Computed values

crystal & symmetry & system & functional & result \\
\hline
GeSi3 & Cmcm & neutral Si-on-Ge antisite, under +2.4% of biaxial strain in the (010) plane, 32-atom cell & HSE & calculated largest E$_{g}$ near the Fermi energy 0.741 eV; calculated energy gap between occupied and unoccupied states 0.741 eV \\
SrIr$_{2}$Ge$_{2}$ & I4/mmm & - & r2SCAN-L & D(E) averaged from about 0.4 eV below to about 0.4 eV above E$_{F}$ 0.276 states/eV per atom \\
ordered W$_{0.5}$Mo$_{0.5}$S$_{1.5}$Se$_{0.5}$ & Pmn2$_{1}$ & 2D sheet, 2L & rVV10 & cleavage energy 0.49 J m⁻² \\
NiAs-type SnCu & - & Ti at the Sn position, 1/16 substitution & LDA & D(E) averaged from about 0.4 eV below to about 0.4 eV above E$_{F}$ 0.441 states/eV per atom; spin polarisation near the Fermi level 2.01 %; total spin magnetic moment of the cell 0.315 Bohr magnetons; highest spin magnetic moment among all atomic sites 0.195 Bohr magnetons \\
ordered CuGa$_{0.5}$Al$_{0.5}$Se$_{2}$ & I-42m & - & r²SCAN & length of lattice vector a 5.544 Å; lattice constant c 11.29 Å \\
Ti$_{2}$V$_{5}$W$_{5}$ & P3m1 & - & rSCAN & D(E) averaged from about 0.4 eV below to about 0.4 eV above E$_{F}$ 1.158 states/eV per atom \\
CaMn$_{2}$NP & Cmcm & - & PBEsol+DMFT & largest persistent d-electron local moment in the paramagnet 2.226 Bohr magnetons; largest instantaneous d-shell magnetic moment 2.844 Bohr magnetons \\
ScRu$_{2}$P$_{2}$ & I4/mmm & neutral Ru-site vacancy, supercell of 25 atoms & GGA-PBEsol & D(E) averaged from about 0.4 eV below to about 0.4 eV above E$_{F}$ 0.431 states/eV per atom \\